Calculations on triclinic BeMg4Si5F30 (space group P1) with r²SCAN yield a bulk modulus of 39 GPa. With r²SCAN, we obtain for hexagonal GaMn3CaGe (space group P-6m2) a shear modulus of 52 GPa and a Young's modulus of 123 GPa. Calculations on monoclinic SnPtIrSiSb (space group P21) with r2SCAN+rVV10 yield an energy above competing phases of 83 meV/atom, a cohesive energy of 5.46 eV/atom and a states at Fermi level of 0.30 per eV per atom. Calculations on tetragonal Fe9Mg3O16 (space group I-42d) with r2SCAN+U yield a density of 4.53 g/cm³ and an energy above competing phases of 37 meV/atom.